Computed values

HSE06 hybrid DFT run on TlCaSeI in R3m finished: calculated VBM–CBM gap = 2.76 eV
GW (G₀W₀@r2SCAN) run on Zr(AsO₄)F in C2/m finished: calculated VBM–CBM gap = 7.56 eV
HSE06 hybrid DFT run on Sr₃Ga₁₀TiO₂₀ in C2/m finished: calculated VBM–CBM gap = 4.58 eV
HSE06 hybrid DFT run on RbUIrO₆ in Imma finished: calculated VBM–CBM gap = 1.15 eV
r2SCAN meta-GGA run on YNiRhSn in F4̄3m finished: calculated VBM–CBM gap = 0.00 eV
HSE06 hybrid DFT run on dolomite-type Mg₀.₅Cd₀.₅CO₃ finished: calculated VBM–CBM gap = 5.69 eV
r2SCAN+U run on CeVF₆ in C2/m finished: calculated VBM–CBM gap = 0.82 eV
r2SCAN+rVV10 run on Cs₃HgBr₅ in Pnma finished: calculated VBM–CBM gap = 2.86 eV